Ag7Zn3Ga2 (Fmmm)
functional: r2SCAN
ρλ along the worst axis: 11.6 ×10⁻¹⁶ Ω m²

NbPtAu (Cmcm)
functional: r2SCAN
mean Nb Bader volume: 13.1 Å3
mean Pt Bader volume: 18.3 Å3
mean Au Bader volume: 18.1 Å3